Computed values

formula, space group, functional, colour CIELAB (L*), colour CIELAB (a*), colour CIELAB (b*), colour CIELAB (C*)
Au₃Bi₄, C2/m, r2SCAN+rVV10, 92, -1, 1, 2
Er₃NiSi₃, C2/m, DFT-r2SCAN, 72, -2, 1, 2
NbSn₂, P6₂22, DFT-r2SCAN, 78, 2, 2, 2
Pd₈GaSb₂, C2/m, DFT-r2SCAN, 80, 0.00, 7, 7
Y2PdZn16, R3m, DFT-r2SCAN, 79, 2, -5, 5
Fe₄Co₂SnSi, P-4m2, DFT-r2SCAN, 80, 1, 3, 3
Ca₂Pt₆Ge, C2/m, DFT-r2SCAN, 81, 3, 6, 7
LaNiAl2, Cmcm, DFT-r2SCAN, 78, 1, 2, 3